We ran r²SCAN+rVV10 on a surface O atom (bonded to 3 Hf, and to In of the adsorbate; 3.2 Å below the adsorbate-free surface's top heavy atom) beside intact adsorbed InMe3 on amorphous HfO2 with 6.7 F per nm² (coverage 0.84 per nm²) (remark: one small patch, and a learned potential made the glass; the surface is metastable, as it has a lower form) and found that its shortest O–Hf bond is 2.12 angstrom, its longest O-Hf bond distance is 2.18 angstrom and its interatomic distance of the O-In bond (substrate to adsorbate) is 2.35 angstrom.